According to HSE06 on r²SCAN geometries, an O atom (bonded to 1 Ga and 2 Zn; 1.70 Å from the defect) at an O vacancy holding two H (charge +2; as one H on metal and a hydroxyl; the missing O was bonded to 1 Ga and 2 Zn; nearest metals Ga at 2.1 Å, Zn at 2.2 Å, Zn at 2.5 Å, Zn at 3.3 Å and Ga at 3.9 Å) in InGaZnO4 (amorphous, low density, 5.53 g/cm³) (remark: such values missed their lab check; a learned potential made the glass) has a quadrupole coupling C_Q of ¹⁷O of 3.85 MHz.